## Rh6LaSb4 [P-6m2, hexagonal]
r2SCAN+rVV10 results
shear modulus: 53 GPa
Young's modulus: 143 GPa

## K3AlO3 [C2/m]
r²SCAN results
shear modulus: 17 GPa
Young's modulus: 46 GPa

## Sn2CuCoSc2 [P3m1, trigonal]
r²SCAN results
shear modulus: 55 GPa
Young's modulus: 136 GPa

## VZr5C3 [C2/m, monoclinic]
r²SCAN results
shear modulus: 87 GPa
Young's modulus: 222 GPa

## trinickel silicide [Pm-3m, cubic]
r²SCAN results
shear modulus: 117 GPa
Young's modulus: 302 GPa
measured: Young's modulus 139.3 GPa

## Sc11Ir4 [Fm-3m]
r²SCAN results
shear modulus: 36 GPa
Young's modulus: 98 GPa

## AlCu4 [P213, cubic]
r²SCAN results
shear modulus: 55 GPa
Young's modulus: 148 GPa

## AuZnAl [F-43m]
r²SCAN results
shear modulus: 19 GPa
Young's modulus: 53 GPa

## GaCoMn [P-3m1, trigonal]
r²SCAN results
shear modulus: 65 GPa
Young's modulus: 168 GPa

## Sr2AlSbO6 [Fm-3m]
r²SCAN results
shear modulus: 118 GPa
Young's modulus: 290 GPa

## In2Au4La [I4/mmm, tetragonal]
r²SCAN results
shear modulus: 29 GPa
Young's modulus: 80 GPa

## cesium aluminate [Fd-3m, cubic]
r²SCAN results
shear modulus: 53 GPa
Young's modulus: 135 GPa

## Al2Y6N [Fm-3m, cubic]
r²SCAN results
shear modulus: 45 GPa
Young's modulus: 109 GPa

## Tb3Al [Pm-3m]
r²SCAN results
shear modulus: 35 GPa
Young's modulus: 86 GPa

## Zr3Ba8Sb4O24 [I4/mmm, tetragonal]
r²SCAN results
shear modulus: 86 GPa
Young's modulus: 214 GPa

## stannite CdCu2GeTe4
r2SCAN+rVV10 results
shear modulus: 23 GPa
Young's modulus: 59 GPa